perovskite-type CaTiO₃ ((111) film at 0% biaxial strain, space group Pnma, pseudocubic axes a ≤ b ≤ c) was studied in DFT (LDA) (remark: the same calculation in r2SCAN+rVV10 missed its lab check; functionals disagree on whether it's polar; r2SCAN+rVV10 missed a lab check of how strain shifts anatase's soft mode), where its ratio of the soft-mode dielectric strength to the ionic permittivity along a equals 0.25.
Mg on Si's site next to Sc on Si's site in 4H-SiC in P63mc (4H polytype, charge +1, spin 2, on the hexagonal site of Si and the quasi-cubic site of Si, about Cs symmetry) was studied in r2SCAN on HSE06 geometries (remark: the ground state is unsure), where its total spin-up minus spin-down population of the C atoms equals 3.62 electrons, its total spin-up minus spin-down population of the Mg atoms equals 0.15 electrons, its total spin-up minus spin-down population of the Sc atoms equals 0.14 electrons and its total spin-up minus spin-down population of the Si atoms equals 0.10 electrons.
Within r2SCAN+rVV10, the band of the antisymmetric Mo-Cl stretch of Cl bonded to Mo (one mode per cell) at the reacting site after the step O-MoCl4* + AlMe3 → O-MoMeCl3* + AlMe2Cl (earlier: MoCl5 binds at O-H and loses Cl as HCl) on α-cristobalite SiO₂(101) with a single-silanol density of 4.9 nm⁻² (cell area 1.6 nm²) (remark: the product may have lower forms) is found to have an average length of the stretching bonds of 2.292 Å and a longitudinal Cartesian force constant between the bonded atoms of 11.2 eV/Å².
Within DFT-r2SCAN, BAs (F-43m) with C on 1.56% of the As sites (5.7×10²⁰ cm⁻³) (periodic array of neutral dopants, at the undoped r2SCAN lattice, no spin-orbit coupling) (remark: the same calculation in HSE06 missed its lab check) is found to have a hole conductivity effective mass of 0.331 mₑ and an ω_p (unscreened) of 1.54 eV.